Simulation summary

Mn substituting for Ru at the metastable form of the coincidence interface of RuAl(110) with O-terminated α-quartz SiO2(0001) (substituting for Ru 2.6 Å from the interface plane, one solute atom per 1.26 nm², matched at 10:6 surface cells, rotated by 0°, SiO2 strained by 1.1% and -1%) was studied in r2SCAN meta-GGA (remark: not checked against measurements; an idealized interface, with no sites tried inside the SiO2; the partner has distorted; the clean interface may be only metastable; the host has moments that may be an artifact; the interface was relaxed in a higher electronic state), where its segregation energy from a substitutional site in bulk RuAl (negative if bound) equals -1.04 eV.
Cl-for-Ru substitution at the Σ5 (210)[001] symmetric tilt grain boundary in RuAl of CsCl type (replacing Ru at the most open boundary site, coverage of one solute atom per 1.19 nm²) was studied in r2SCAN meta-GGA (remark: not checked against measurements), where its segregation energy from a substitutional site in bulk RuAl (negative if bound) equals -1.38 eV.
Within r2SCAN meta-GGA, P occupying Ru sites at the coincidence-lattice interface of RuAl(110) against Ti-terminated TiN(111) (Ru-site substitutional solute 0.8 Å off the interface plane, 1 solute per 1.64 nm², 13:21 surface-cell ratio, 11.3° in-plane rotation, TiN under 1.7% and -1.2% strain) (remark: not checked against measurements; an idealized interface, with no sites tried inside the TiN; a lower, rearranged form isn't counted) is found to have a segregation energy from a substitutional site in bulk RuAl (negative if bound) of -0.55 eV.
S substituting for Al at the coincidence interface of RuAl(110) with Ta-terminated WC-type TaN(0001) (substituting on the most compressed Al site, one solute atom per 1.51 nm², matched at 6:10 surface cells, rotated by 24.7°, TaN strained by 1.6% and -0.5%) was studied in r2SCAN meta-GGA (remark: not checked against measurements; an idealized interface, with no sites tried inside the TaN), where its segregation energy from a substitutional site in bulk RuAl (negative if bound) equals 0.36 eV.